Pt10In2CTe in Pmmm was studied in SevenNet-l3i5 (machine-learned potential) (remark: without LO-TO splitting), where its highest optical phonon frequency at Γ equals 228 cm⁻¹.
Within PBEsol, LaCo2B2 in I4/mmm ((001) in-plane biaxial strain of +0.8%) is found to have an atomic volume of 12.9 Å3/atom.
PbZnS2 in P3m1 (lattice fixed to that of HgZnS2) was studied in PBEsol, where its calculated smallest valence-to-conduction band gap at the same k-point equals 0.790 eV.
Within PBE, Fe3Co2Ni in Cmmm is found to have a net spin moment of 2.02 Bohr magnetons per atom.